scandium tin bismuth oxide ScSn2BiO6 (No. 44)
functional: DFT (PBE)
mean atomic volume: 15.5 A^3/atom

vacancy-ordered double perovskite cesium tin(IV) chloride, +2.4% biaxial strain in the (001) plane, other dimensions held
functional: r2SCAN meta-GGA
CBM effective mass: 0.67 m0

TaNbO5 (Pm), +0.75% uniaxial strain along [001]
functional: DFT (PBE)
c: 6.891 Å

Mg-Ga compound MgGa3 (No. 221)
functional: DFT (PBEsol)
density of states N(E) averaged over approximately E_F ± 0.2 eV: 0.347 states/eV per atom
mean magnitude of the group velocity on the Fermi surface: 12.94 10⁵ m/s

tantalum tungsten sulfide TaWS4 (No. 8), +2.4% uniaxial strain along [100]
functional: PBE+D3(BJ)
a: 12.33 Å
b-axis lattice constant: 3.224 Å
c: 11.21 Å
density ρ: 7.453 g/cm³
mean distance to the closest neighbouring atom: 2.429 Å
shortest W nearest-neighbour distance: 2.408 Å

SSeW (No. 164)
functional: rev-vdW-DF2
C33: 51.27 GPa
C44: 15.11 GPa
Poisson's ratio (Voigt–Reuss–Hill average): 0.215

Mn-Fe-Ni compound MnFeNi6 (No. 123), +2% biaxial strain in the (001) plane, other dimensions held
functional: MEAM (force field)
E(ε) − E(0): 10.58 meV/atom
average in-plane stress (tensile positive): 7.154 GPa

tungsten iron nickel phosphide W4FeNiP6 (No. 12)
functional: DFT (PBE)
largest local spin magnetic moment μ_spin: 0.000 Bohr magnetons

palladium cobalt silicide Pd3Co5Si8 (No. 8), +3% uniaxial strain along [100]
functional: DFT (PBE)
mean atomic volume: 13.1 A^3/atom

RbLiTe2 (P63/mmc), at 1.5 GPa
functional: HSE06 hybrid DFT
computed VBM–CBM gap: 0.46 eV

calcium indium silicide CaIn2Si2 (No. 99), +1.5% uniaxial strain along [001]
functional: DFT (PBEsol)
mean transverse normal strain: -0.266 %

scandium iridium cobalt oxide Sc2IrCoO6 (No. 99)
functional: rev-vdW-DF2
net spin moment: 0.04 μ_B/atom

ruthenium iron silicide RuFeSi2 (No. 123), at 6 GPa
functional: DFT (PBE)
mean atomic volume: 11.5 A^3/atom

scandium gallium aluminum oxide ScGa2AlO6 (No. 146), R3 order with 50% unlike pairs
functional: revPBE
remark: doubtful: it includes the strain energy of another functional's geometry
enthalpy of formation: -2.33 eV/atom

ordered Ge2.5Si0.5N4 (No. 6)
functional: PBE0@PBE
computed VBM–CBM gap: 4.45 eV

calcium strontium titanium oxide CaSrTi2O6 (No. 99)
functional: GLLB-SC
computed VBM–CBM gap: 3.89 eV